{"formula": "In2NP", "sg": "P3m1", "case": "(11-20) surface, 5.8 Å film", "xc": "HSE06", "theoretical energy gap [eV]": 1.28}